r²SCAN+U run on Mg2NiF6 (space group P42/mnm, #136), at 300 K finished: frequency below which phonons contribute 50% of κL in 100 nm grains = 123 cm-1, frequency below which phonons contribute 90% of κL in 100 nm grains = 276 cm-1
r²SCAN+rVV10 run on CuAlP2S6 (space group R3, #146), at 600 K finished: frequency below which phonons contribute 50% of κL in 100 nm grains = 49 cm-1, frequency below which phonons contribute 90% of κL in 100 nm grains = 106 cm-1
r2SCAN run on VCr2Ga (space group Ama2, #40), at 600 K finished: frequency below which phonons contribute 50% of κL in 100 nm grains = 126 cm-1, frequency below which phonons contribute 90% of κL in 100 nm grains = 208 cm-1
r²SCAN+U run on Sr8Fe2Ru2O13 (space group C2/m, #12), at 300 K finished: frequency below which phonons contribute 50% of κL in 100 nm grains = 69 cm-1, frequency below which phonons contribute 90% of κL in 100 nm grains = 214 cm-1
r²SCAN+rVV10 run on MgCdSn2As4 (space group I-4, #82), at 600 K finished: frequency below which phonons contribute 50% of κL in 100 nm grains = 40 cm-1, frequency below which phonons contribute 90% of κL in 100 nm grains = 100 cm-1
r2SCAN run on SrAl2S4 (space group Fddd, #70), at 600 K finished: frequency below which phonons contribute 50% of κL in 100 nm grains = 50 cm-1, frequency below which phonons contribute 90% of κL in 100 nm grains = 235 cm-1
r2SCAN run on Sr2TcO4 (space group I4/mmm), at 600 K finished: frequency below which phonons contribute 50% of κL in 100 nm grains = 119 cm-1, frequency below which phonons contribute 90% of κL in 100 nm grains = 654 cm-1
r2SCAN run on LiSbF6 (space group R-3), at 300 K finished: frequency below which phonons contribute 50% of κL in 100 nm grains = 53 cm-1, frequency below which phonons contribute 90% of κL in 100 nm grains = 204 cm-1
r²SCAN+rVV10 run on Ba3As2P (space group P-62m), at 300 K finished: frequency below which phonons contribute 50% of κL in 100 nm grains = 49 cm-1, frequency below which phonons contribute 90% of κL in 100 nm grains = 97 cm-1
r²SCAN+U run on In2GaVO6 (space group R3, #146), at 600 K finished: frequency below which phonons contribute 50% of κL in 100 nm grains = 79 cm-1, frequency below which phonons contribute 90% of κL in 100 nm grains = 209 cm-1
r²SCAN+U run on Mn2Ti3O8 (space group C2/m, #12), at 300 K finished: frequency below which phonons contribute 50% of κL in 100 nm grains = 81 cm-1, frequency below which phonons contribute 90% of κL in 100 nm grains = 279 cm-1
r2SCAN run on LiNdTi2O6 (space group Pmc21, #26), at 300 K finished: frequency below which phonons contribute 50% of κL in 100 nm grains = 79 cm-1, frequency below which phonons contribute 90% of κL in 100 nm grains = 296 cm-1
r2SCAN run on LiDyO2 (space group Pnma, #62), at 300 K finished: frequency below which phonons contribute 50% of κL in 100 nm grains = 80 cm-1, frequency below which phonons contribute 90% of κL in 100 nm grains = 194 cm-1
r2SCAN run on TbWB4 (space group Pbam, #55), at 300 K finished: frequency below which phonons contribute 50% of κL in 100 nm grains = 111 cm-1, frequency below which phonons contribute 90% of κL in 100 nm grains = 185 cm-1
r2SCAN run on ZnBeS2 (space group I-42d, #122), at 300 K finished: frequency below which phonons contribute 50% of κL in 100 nm grains = 80 cm-1, frequency below which phonons contribute 90% of κL in 100 nm grains = 227 cm-1
r2SCAN run on BaSn2O3 (space group C2, #5), at 300 K finished: frequency below which phonons contribute 50% of κL in 100 nm grains = 35 cm-1, frequency below which phonons contribute 90% of κL in 100 nm grains = 333 cm-1